Compound; Symmetry; System; Functional; Result
MgPtF₆; R3̄, #148; element: F; DFT (PBEsol); "d⟨σ_iso(¹⁹F)⟩/d(ΔV/V) 1.22 ppm per %; Ω_max(¹⁹F) 248 ppm"
Mg₄Te₃Se; P4̄3m, #215; temperature: 300, bands: hse06, carriers: electrons, doping: 19; strained cells' stresses (r²SCAN+rVV10); longitudinal elastic modulus (AMSET input) 60 GPa